Simulation summary

melt-quenched amorphous InGaZnO4 (quench rate 3 K/ps), O atom (bonded to 3 In and 1 Zn; 2.87 Å from the defect) at interstitial H (charge +1; as a hydroxyl; nearest metals Zn at 2.4 Å, Zn at 2.4 Å, In at 2.5 Å, Ga at 2.6 Å and Ga at 2.9 Å) by DFT-r2SCAN (remark: not checked against measurements; a learned potential made the glass; includes a lasting rearrangement of the glass; without the cell's charged background, about 0.2 eV higher per unit of positive charge; with the core hole its sign may differ) => O 1s XPS binding energy shift (initial-state approximation) referenced to the mean of all O sites in the defect-free film -0.31 eV, initial-state O 1s core-level binding energy shift relative to the same atom in the defect-free structure 0.08 eV